Simulation summary

| Compound | Space group | Theory | Result |
|---|---|---|---|
| YCuPO | P4/nmm | r2SCAN | Vzz(Y) 6.90 ×10²¹ V/m²; asymmetry parameter of the electric field gradient at Y 0.00; Vzz(Cu) 0.93 ×10²¹ V/m²; asymmetry parameter of the electric field gradient at Cu 0.00; modulus of the copper nuclear quadrupole coupling e²Qq/h 4.93 MHz; highest pure quadrupole resonance frequency of copper 2.46 MHz |
| Y4PdGe8 | Pmm2 | r2SCAN | plasma frequency 4.23 eV; rms Fermi velocity ⟨v_F²⟩^(1/2) 6.92 ×10⁵ m/s; ρλ 20.4 ×10⁻¹⁶ Ω m²; minimum unscreened plasma frequency 1.82 eV; maximum plasma energy ħω_p 5.16 eV; resistivity scaling figure of merit ρλ for the best axis 14.0 ×10⁻¹⁶ Ω m² |
| SrNi2Ir | R3m | r2SCAN | width of the hyperbolic region 0.00 eV; avg. Im ε_inter for λ from 800 to 2500 nm 41 |
| triclinic IrTe2 | - | r2SCAN+rVV10 | 5d orbital population per Ir atom (occupied states) 8.1; DOS-weighted average of E − EF over occupied Ir 5d states -2.88 eV; 5s orbital population per Te atom (occupied states) 1.9; DOS-weighted average of E − EF over occupied Te 5s states -11.67 eV; 5p orbital population per Te atom (occupied states) 4.0; DOS-weighted average of E − EF over occupied Te 5p states -3.56 eV |
| Ni3CoSe4 | P-43m | r2SCAN | E_form -0.29 eV/atom |
| AgScF5 | Immm | r2SCAN | dNN(Sc–F) 1.99 Å; dNN(Ag–F) 2.02 Å |
| Ba2YCrO6 | Fm-3m | HSE06 | highest Cr on-site moment magnitude within atom-centered spheres 0.94 μB |
| SrFeF5 | P21/c | r2SCAN+U | dNN(Fe–F) 1.87 Å; dNN(Sr–F) 2.39 Å |
| Cu3ZnGe | R-3m | r2SCAN | mean atomic volume 13.9 Å³ per atom |
| LaPtCuGa2 | P4/nmm | r2SCAN | lanthanum 5d density of states at the Fermi energy per eV per lanthanum atom 0.99; lanthanum 4f density of states at the Fermi energy per eV per lanthanum atom 0.10; platinum 5d density of states at the Fermi energy per eV per platinum atom 0.29; copper 3d density of states at the Fermi energy per eV per copper atom 0.15; gallium 4s density of states at the Fermi energy per eV per gallium atom 0.051; gallium 4p density of states at the Fermi energy per eV per gallium atom 0.64 |
| In4SnS8 | R3m | r2SCAN | 3p orbital population per S atom (occupied states) 4.6; occupied S 3p band center relative to the valence band maximum -2.00 eV |
| Ag5Zn2F12 | C2/m | r2SCAN | maximum sphere-projected spin moment 0.46 μB |
| La2PdAg3 | Pmm2 | r2SCAN | 5d orbital population per La atom (occupied states) 2.2; DOS-weighted average of E − EF over occupied La 5d states -2.17 eV; 4f orbital population per La atom (occupied states) 0.2; DOS-weighted average of E − EF over occupied La 4f states -2.05 eV; 4d orbital population per Pd atom (occupied states) 9.3; DOS-weighted average of E − EF over occupied Pd 4d states -2.88 eV |
| scheelite-type SrCrO4 | - | r2SCAN | energy offset between the first and second valence bands 0.00 eV |
| LiRuF4 | P2_1/c | r2SCAN | Vzz(Li) 0.117 ×10²¹ V/m²; asymmetry parameter of the electric field gradient at Li 0.21; modulus of the lithium nuclear quadrupole coupling e²Qq/h 0.113 MHz; highest pure quadrupole resonance frequency of lithium 0.057 MHz; Vzz(Ru) -15.4 ×10²¹ V/m²; asymmetry parameter of the electric field gradient at Ru 0.63 |
| Bi6SnO12 | R-3 | r2SCAN | bismuth 6s density of states at the Fermi energy per eV per bismuth atom 0.28; bismuth 6p density of states at the Fermi energy per eV per bismuth atom 0.082; tin 5s density of states at the Fermi energy per eV per tin atom 0.002; tin 5p density of states at the Fermi energy per eV per tin atom 0.021; oxygen 2p density of states at the Fermi energy per eV per oxygen atom 0.50 |
| AlRuIrO6 | P-31c | r2SCAN | Vzz(Al) 0.16 ×10²¹ V/m²; asymmetry parameter of the electric field gradient at Al 0.00; modulus of the aluminum nuclear quadrupole coupling e²Qq/h 0.568 MHz; highest pure quadrupole resonance frequency of aluminum 0.171 MHz; Vzz(Ru) 3.28 ×10²¹ V/m²; asymmetry parameter of the electric field gradient at Ru 0.00 |
| C8H7O2RbTe | P2_1/c | HSE06 | computed energy gap 2.64 eV |
| KLiTe | P4/nmm | r2SCAN+rVV10 | valence-band hole effective mass within the ab plane 0.73 m0 |
| CsCoMo2O8 | C2/m | r2SCAN+U | dNN(Mo–O) 1.73 Å; dNN(Co–O) 1.87 Å; dNN(Cs–O) 3.17 Å |
| Mn2Fe3V(PO4)6 | R3 | r2SCAN+U | 3p orbital population per P atom (occupied states) 1.0; occupied P 3p band center relative to the valence band maximum -5.78 eV; 2p orbital population per O atom (occupied states) 5.1; occupied O 2p band center relative to the valence band maximum -3.61 eV |
| CsYMnSe3 | Cmcm | r2SCAN+rVV10 | Vzz(Mn) -3.29 ×10²¹ V/m²; asymmetry parameter of the electric field gradient at Mn 0.20; modulus of the manganese nuclear quadrupole coupling e²Qq/h 26.3 MHz; highest pure quadrupole resonance frequency of manganese 7.82 MHz |
| C14H11N3O2 | P-1 | r2SCAN+rVV10 | ratio of bulk modulus to shear modulus 2.55; longitudinal sound velocity 3.35 km/s; speed of sound (transverse waves) 1.70 km/s; mean sound velocity vm 1.91 km/s; θD 265 K; glass limit of κ_lat 0.82 W/m-K |
| Rb3ThCl7 | Cm | r2SCAN+rVV10 | mean Bader effective charge QB of Rb 0.87 e; mean Bader effective charge QB of Th 2.64 e; mean Bader effective charge QB of Cl -0.75 e |
| C7H18Br2N4OPdS | P-1 | r2SCAN+rVV10 | electron effective mass mn* (density of states) 7.5 m0; 300 K effective density of conduction-band states NC 5.2e+20 cm^-3; CB1–CB2 separation 0.03 eV; mh 19 m0; effective hole mass for density of states calculations 13 m0; NV (300 K) 1.1e+21 cm^-3 |
| C6H12Cl6N8O2P6 | P-1 | r2SCAN+rVV10 | shear modulus 6.1 GPa; Young's modulus 15.9 GPa; Poisson's coefficient ν 0.30; crystal density 2.04 g/cc; bulk modulus 13.0 GPa; AU 4.2 |
| Ta2WMo2Si3 | Ibam | r2SCAN | volume-normalised absorption cross-section of a small spherical particle in water over 400–700 nm 12 μm²/μm³; volume-normalised absorption cross-section of a small spherical particle in water over 700–1350 nm 3.8 μm²/μm³ |
| Ti3Al5 | Cmmm | r2SCAN | Fermi-level density of states 0.53 per eV per atom |
| Ni5(TeO3)4Cl2 | C2/c | r2SCAN+U+rVV10 | E_form -1.18 eV/atom |
| SrAg5Ga2 | Immm | r2SCAN | Vzz(Sr) -3.33 ×10²¹ V/m²; asymmetry parameter of the electric field gradient at Sr 0.51; modulus of the strontium nuclear quadrupole coupling e²Qq/h 24.5 MHz; highest pure quadrupole resonance frequency of strontium 4.00 MHz; Vzz(Ga) 5.49 ×10²¹ V/m²; asymmetry parameter of the electric field gradient at Ga 0.75 |
| Ba3ZnAl4 | Pmmn | r2SCAN | E_form -0.28 eV/atom |
| Pt6CuAl5 | Immm | r2SCAN | CIELAB lightness 73; color coordinate a* 4; CIE b* -4; chroma C* 6 |